DFT results

Q: What does HSE06 give for Mg3Pt2Au in P4/mmm (+0.75% biaxial strain in the (110) plane) (remark: without LO-TO splitting)?
A: The highest optical phonon frequency at Γ is 313 cm^-1.

Task: estimate the PBE0 result for MgCd2ZnTe4 in R3m.
Answer: calculated minimum direct band gap 2.384 eV

Task: estimate the r2SCAN+D3(BJ) result for TiS3 in Cmcm.
Answer: lowest Γ-point phonon frequency excluding acoustic modes (imaginary reported as negative) 70.54 cm^-1

Task: estimate the optPBE-vdW result for Li2AgAsS4 in I-42m.
Answer: formation energy -0.7 eV/atom

Task: estimate the HSE06 result for TaWMoP3 in R3.
Answer: calculated band gap 0.0 eV

Task: estimate the PET-OMAD-S (machine-learned potential) result for Al5Sb2As3 in Cm.
Answer: lowest Γ-point phonon frequency excluding acoustic modes (imaginary reported as negative) 59.07 cm^-1

Q: What does r²SCAN give for Y3AlIn2O9 in Cc?
A: The low-frequency dielectric constant is 12.

Q: What does LDA give for CdHg2S3 in I-4m2?
A: The bulk modulus B is 68 GPa.